Compound; Symmetry; Method; Result
orthorhombic V3MnRh4; Pmc2_1; r2SCAN; "V 3d partial density of states at the Fermi level per eV per V atom 0.92; Mn 3d partial density of states at the Fermi level per eV per Mn atom 0.36; Rh 4d partial density of states at the Fermi level per eV per Rh atom 0.33"
Hf8FeZn2; C2/m; r2SCAN; "Hf 5d partial density of states at the Fermi level per eV per Hf atom 0.59; Fe 3d partial density of states at the Fermi level per eV per Fe atom 0.51; Zn 3d partial density of states at the Fermi level per eV per Zn atom 0.015"
orthorhombic Sc6In5Ga; Cmmm; r2SCAN; "Sc 3d partial density of states at the Fermi level per eV per Sc atom 0.83; In 5s partial density of states at the Fermi level per eV per In atom 0.019; In 5p partial density of states at the Fermi level per eV per In atom 0.19; Ga 4s partial density of states at the Fermi level per eV per Ga atom 0.024; Ga 4p partial density of states at the Fermi level per eV per Ga atom 0.19"
tetragonal Ti3MoIr2; P4/mmm; r2SCAN; "Ti 3d partial density of states at the Fermi level per eV per Ti atom 0.53; Mo 4d partial density of states at the Fermi level per eV per Mo atom 0.82; Ir 5d partial density of states at the Fermi level per eV per Ir atom 0.56"
rhombohedral V3Mn2Ga2; R-3m; r2SCAN; "V 3d partial density of states at the Fermi level per eV per V atom 0.26; Mn 3d partial density of states at the Fermi level per eV per Mn atom 0.17; Ga 4s partial density of states at the Fermi level per eV per Ga atom 0.006; Ga 4p partial density of states at the Fermi level per eV per Ga atom 0.041"
Sm3Co6Sn5; Immm; r2SCAN; "Sm 5d partial density of states at the Fermi level per eV per Sm atom 0.60; Co 3d partial density of states at the Fermi level per eV per Co atom 0.87; Sn 5s partial density of states at the Fermi level per eV per Sn atom 0.029; Sn 5p partial density of states at the Fermi level per eV per Sn atom 0.30"
tetragonal Pd7SnBi2P2; I4/mmm; r2SCAN; "Pd 4d partial density of states at the Fermi level per eV per Pd atom 0.20; Sn 5s partial density of states at the Fermi level per eV per Sn atom 0.036; Sn 5p partial density of states at the Fermi level per eV per Sn atom 0.32; Bi 6s partial density of states at the Fermi level per eV per Bi atom 0.040; Bi 6p partial density of states at the Fermi level per eV per Bi atom 0.48; P 3p partial density of states at the Fermi level per eV per P atom 0.39"
monoclinic Ti6As2O; C2/m; r2SCAN; "Ti 3d partial density of states at the Fermi level per eV per Ti atom 0.88; As 4s partial density of states at the Fermi level per eV per As atom 0.008; As 4p partial density of states at the Fermi level per eV per As atom 0.051; O 2p partial density of states at the Fermi level per eV per O atom 0.048"
monoclinic Th2Mn2Ge2C; C2/m; r2SCAN; "Th 6d partial density of states at the Fermi level per eV per Th atom 0.45; Th 5f partial density of states at the Fermi level per eV per Th atom 0.15; Mn 3d partial density of states at the Fermi level per eV per Mn atom 0.43; Ge 4s partial density of states at the Fermi level per eV per Ge atom 0.012; Ge 4p partial density of states at the Fermi level per eV per Ge atom 0.15; C 2p partial density of states at the Fermi level per eV per C atom 0.094"
tetragonal Y3Sc2Mg; P4/mmm; r2SCAN; "Y 4d partial density of states at the Fermi level per eV per Y atom 0.62; Sc 3d partial density of states at the Fermi level per eV per Sc atom 0.81"
monoclinic Ca3Fe2Cu2As4; P2/c; r2SCAN; "Ca 3d partial density of states at the Fermi level per eV per Ca atom 0.11; Fe 3d partial density of states at the Fermi level per eV per Fe atom 0.62; Cu 3d partial density of states at the Fermi level per eV per Cu atom 0.077; As 4s partial density of states at the Fermi level per eV per As atom 0.004; As 4p partial density of states at the Fermi level per eV per As atom 0.12"
tetragonal MnPt9In2; P4/mmm; r2SCAN; "Mn 3d partial density of states at the Fermi level per eV per Mn atom 0.36; Pt 5d partial density of states at the Fermi level per eV per Pt atom 0.90; In 5s partial density of states at the Fermi level per eV per In atom 0.17; In 5p partial density of states at the Fermi level per eV per In atom 0.12"